DFT results

According to PBEsol ΔSCF on r²SCAN+rVV10 geometries, a C atom (bonded to 2 H, C and Ga; C-C 1.53 Å, C-Ga 1.98 Å; one of 2 alike) of intact adsorbed GaEt3 on pristine p(2×2)-reconstructed Ge(100) with buckled dimers (coverage 0.78 per nm²) (remark: its lab check passed, but had no case like this; at best metastable, as a reacted form is lower) has an EB(C 1s) (adsorbate-free surface E_vac = 0, calibrated to one experimental line) of 288.20 eV.